Nb6CN2 [P312] by SevenNet-0 (machine-learned potential) => formation energy per atom -0.7 eV/atom
ordered Si2.5Ge0.5N4 [Cc], uniaxially strained by -1.6% along [100] by GFN1-xTB (tight binding) => m_e* 1.02 m₀
SnPb2SiGe4 [Amm2], -1.5% biaxial strain in the (010) plane by GGA-PBE (remark: doubtful: the average over energy may be far from the value at the Fermi level itself, and can even change the other way) => density of states within about 0.2 eV of the Fermi energy 0.116 states/eV per atom
ordered Ge1.5Si1.5Sb4 [Pm] by DFT-LDA => formation energy per atom 0.4 eV/atom
YAlO3 [Imma], +0.75% uniaxial strain along [001] by GGA-PBEsol (remark: without LO-TO splitting) => ω_max(Γ) 755 cm^-1
TaAsCl, ultrathin sheet, uniaxial Δa/a_0 = +0.8%, with a the shortest lattice vector by GGA-PBEsol (remark: doubtful: the cells may differ in a second way, such as a distortion that only some of them made, so their differences needn't come from the stated change) => lowest zone-center optical phonon frequency (negative if imaginary) 95.56 cm^-1
ordered Ga0.5Al0.5Sb [P-4m2], under 4 GPa by PET-OMAD-S (machine-learned potential) (remark: without LO-TO splitting) => ω_max(Γ) 348 cm^-1
In3P2Sb [P3m1], +2% (0001) biaxial strain by GGA-PBEsol => average volume per atom 29 Å³/atom